compound, space group, case, method, remark, heat of formation [eV/atom]
Au3Pd5Sn8, Pm, -, r2SCAN+SOC, doubtful: it includes the strain energy of another functional's geometry, -0.4
Bi2Sb2STe5, -, 2D sheet, PBEsol+D3(BJ), -, -0.1